DFT results

rhombohedral ordered ScIn0.5Ga0.5O3 (#146), +3% uniaxial strain along [1-100]
functional: r²SCAN+D3(BJ)
remark: doubtful
hole mass (harmonic mean over directions): 2.006 m_e

alpha-PbO (P4/nmm), +0.75% biaxial strain in the (001) plane
functional: DFT-LDA
remark: doubtful
hole mass (harmonic mean over directions): 2.462 m_e

trigonal AlIn2Sc3N6 (#156)
functional: GGA-PBEsol
hole mass (harmonic mean over directions): 0.542 m_e

trigonal LuYO3 (#156), -1.5% biaxial strain in the (0001) plane
functional: GGA-PBEsol
hole mass (harmonic mean over directions): 0.863 m_e

defect chalcopyrite CdGa2Se4 (I-4)
functional: PBE+D3(BJ)
hole mass (harmonic mean over directions): 0.283 m_e

monoclinic ZrSSe (#12)
functional: r²SCAN+D3(BJ)
remark: doubtful
hole mass (harmonic mean over directions): 0.356 m_e

TiSiC2 (R3m)
functional: r2SCAN meta-GGA
hole mass (harmonic mean over directions): 1.367 m_e

rhombohedral AlYN2 (#166)
functional: WC
hole mass (harmonic mean over directions): 0.451 m_e